{"formula": "(010) Cu2SiSeTe2 surface", "sg": "Cmc2_1", "case": "10.5 Å thick film", "xc": "WC", "remark": "doubtful: it includes the strain energy of another functional's geometry", "specific surface energy [J/m2]": 0.2}
{"formula": "Sn6GeSi5", "sg": "P3m1", "case": "neutral F at an interstitial site, 36-atom cell, chemical potentials of the pure elements", "xc": "r2SCAN+rVV10", "E_f [eV]": -2.7}
{"formula": "(110) NaTl2AlF6 surface", "sg": "Fm-3m", "case": "11.7 Å thick film", "xc": "LDA", "electron affinity (EA) [eV]": 3.1}
{"formula": "(110) LaPt surface", "sg": "Fm-3m", "case": "8.4 Å thick film", "xc": "HSE06", "theoretical electronic band gap [eV]": 0.0, "experiment": "bulk LaPt (Cmcm): band gap 0 eV (a metal, no gap)"}
{"formula": "Ta3Nb2C2N3", "sg": "P3m1", "case": "Zr substituting for Ta (site 1 of 3), 1 in 12", "xc": "r2SCAN+SOC", "electronic density of states near the Fermi level (within about 0.4 eV) [states/eV per atom]": 0.445}
{"formula": "LaZnPS", "sg": "R-3m", "case": "(11-20) surface, 6.5 Å film", "xc": "HSE06", "electron affinity (EA) [eV]": 2.7}
{"formula": "ordered SrMg0.5Zn0.5", "sg": "Fm-3m", "xc": "SevenNet-0 (machine-learned potential)", "remark": "without LO-TO splitting", "highest phonon wavenumber at q = 0 (without LO–TO splitting) [cm^-1]": 134}
{"formula": "BaMgAu2Al2", "sg": "P-3m1", "xc": "r²SCAN", "lattice parameter along the a axis [Å]": 4.503, "length of lattice vector c [Å]": 7.918, "density [g/cm^3]": 7.279, "average nearest-neighbor distance [Å]": 2.831, "shortest interatomic distance [Å]": 2.600}
{"formula": "InAlS3", "sg": "Cmc2_1", "case": "two-dimensional structure, 3L", "xc": "r2SCAN+rVV10", "theoretical Eg (direct) [eV]": 2.688}
{"formula": "(100) Ta6VFe surface", "sg": "I4/mmm", "case": "8.9 Å thick film", "xc": "r²SCAN", "electron work function [eV]": 4.7}
{"formula": "(001) TaNb11 surface", "sg": "Immm", "case": "9.8 Å thick film", "xc": "vdW-DF2", "electron work function [eV]": 4.0}
{"formula": "(110) Sr2ZnPAs surface", "sg": "Cmc2_1", "case": "4.1 Å thick film", "xc": "PET-OMAD-S+D3(BJ) (machine-learned potential)", "specific surface energy [J/m2]": 1.0}
{"formula": "Fe2Pt2Pd5", "sg": "C2/m", "xc": "MACE-MPA-0 (machine-learned potential)", "remark": "without LO-TO splitting", "highest phonon wavenumber at q = 0 (without LO–TO splitting) [cm^-1]": 199}
{"formula": "(100) YNiP2 surface", "sg": "I-4m2", "case": "3.8 Å thick film", "xc": "r2SCAN+rVV10", "electron work function [eV]": 4.0}
{"formula": "(100) AgCu2PSe4 surface", "sg": "I-42m", "case": "8.6 Å thick film", "xc": "r²SCAN", "specific surface energy [J/m2]": 0.4}
{"formula": "HfCoNiIn", "sg": "F-43m", "xc": "GGA-PBEsol", "bulk modulus B0 [GPa]": 167}
{"formula": "(001) BeTl2GeTe4 surface", "sg": "I-42m", "case": "9.8 Å thick film", "xc": "GGA-PBEsol", "electron affinity (EA) [eV]": 4.6}
{"formula": "(110) full-Heusler FeCo2Ga surface", "case": "4.0 Å thick film", "xc": "HSE06", "remark": "doubtful", "electron work function [eV]": 4.3}
{"formula": "TaNbCN", "sg": "P3m1", "case": "(11-20) surface, 4.5 Å film", "xc": "rev-vdW-DF2", "remark": "doubtful: it includes the strain energy of another functional's geometry", "specific surface energy [J/m2]": 3.2}
{"formula": "Al3P2As", "sg": "P-4m2", "case": "substitutional Pb impurity at the Al site (site 4 of 4), 1 out of 24", "xc": "GGA-PBEsol", "theoretical widest band gap in the vicinity of the Fermi level [eV]": 0.746, "theoretical energy gap between occupied and unoccupied states [eV]": 0.000}
{"formula": "(010) Cs2AgCl7 surface", "sg": "I4/mmm", "case": "11.3 Å thick film", "xc": "PBEsol+D3(BJ)", "theoretical electronic band gap [eV]": 0.5}
{"formula": "BaAu2AlSn", "sg": "P4/nmm", "case": "neutral Sn on the Au site (4-fold site), 30-atom simulation cell", "xc": "r2SCAN+D3(BJ)-ATM", "electronic density of states near the Fermi level (within about 0.4 eV) [states/eV per atom]": 0.413}
{"formula": "CoSn2", "sg": "I4/mcm", "case": "Ni substituting for Co, 1 in 8", "xc": "r²SCAN", "lattice parameter along the a axis [Å]": 6.313, "length of lattice vector c [Å]": 5.446, "average distance from the dopant site to its 10 nearest neighbors [Å]": 2.733, "volume change per atom [%]": 0.414}
{"formula": "InAlS2Se", "sg": "Cmc2_1", "xc": "LDA", "remark": "doubtful: it includes the strain energy of another functional's geometry", "ΔEf [eV/atom]": -0.8}